DFT results

| Formula | System | Theory | Remark | Result |
|---|---|---|---|---|
| near-interface hydrogen interstitial in SiO₂/Si(001) model 3 | site in a-SiO₂ at 1.3 Å from interface no. 1, coordinated by 1 Si in the +1 state and by 1 Si in the -1 state | HSE | one site in one model; one charge is only metastable; its rebonding leaves an atom further out short of a bond; this method missed its lab check | transition level above valence band of Si (+1/-1) 1.29 eV; transition level below conduction band of Si (+1/-1) -0.17 eV; transition level above valence band of amorphous SiO2 (+1/-1) 4.80 eV; transition level below conduction band of amorphous SiO2 (+1/-1) 2.67 eV |
| (V_N + 2H) defect near the interface of Si₂N₂O with the Si(001) substrate | 0.2 angstroms inside the silicon from interface 1 | r²SCAN | one site in one model; the passivant doesn't stay bonded at the defect; the same calculation in HSE06 missed its lab check | transition level above valence band of Si (+1/0) 0.46 eV |
| near-interface S_Si in the Si₃N₄/Si(001) system | 3.3 angstroms inside the silicon from interface 1 | r²SCAN | one site in one model; one charge is only metastable; the same calculation in HSE06 missed its lab check | transition level above valence band of Si (+1/0) 0.81 eV |
| near-interface P_Si in the HfO₂/Si(001) system | top interface HfO₂/Si(001), no. 1, 0.4 Å on the Si side | TASK | one site in one model; includes a wider rearrangement of the stack; the same calculation in HSE06 missed its lab check | transition level above valence band of Si (+1/-1) 0.59 eV |
| V_Si near the interface of HfO₂ over SiO₂ on Si(001) | 1.7 Å inside the Si from Si/SiO₂ interface 1 (top (001) face of Si), site with 4 bonds to Si | r²SCAN | one site in one model; includes a wider rearrangement of the stack; the same calculation in HSE06 missed its lab check | transition level above valence band of Si (0/-1) 0.39 eV |
| a Si dangling bond (backed by two Si and one O) with Sb in place of the Si near the interface of Al2O3 on Si(001) | 0.6 Å into the Si from interface 2, the lower (001) face of Si against Al2O3 | TASK | one site in one model; one charge is only metastable; the same calculation in HSE06 missed its lab check | transition level above valence band of Si (0/-1) -0.28 eV |
| V_Si near the interface of Hf₀.₅Zr₀.₅O₂ over SiO₂ on Si(001) | 7.2 Å inside the Si from Si/SiO₂ interface 1 (top (001) face of Si), site with 4 bonds to Si | HISS | one site in one model; a nearby site is lower; a lower state of another sort isn't counted; the defect moves or rebonds away from this site; the same calculation in HSE06 missed its lab check | transition level above valence band of Si (0/-1) 0.69 eV |
| regular Si-Si bond with added OH near the interface of Si4O5N2 on Si(001) | 1.0 angstroms inside the silicon from interface 1 | TASK | one site in one model; a lower structure may be missing; the defect moves or rebonds away from this site; the same calculation in HSE06 missed its lab check | transition level above valence band of Si (+1/-1) 0.66 eV |
| an O vacancy near the interface of ZrO2/SiO2 on Si(001) | 0.4 Å into the amorphous SiO2 from interface 3, the second interface of SiO2 with ZrO2, at a site bonded to 1 Si + 2 Zr | r²SCAN | one site in one model; a metastable level in HSE06; not converged with the cell's size; the same calculation in HSE06 missed its lab check | transition level above valence band of Si (+2/+1) 0.42 eV |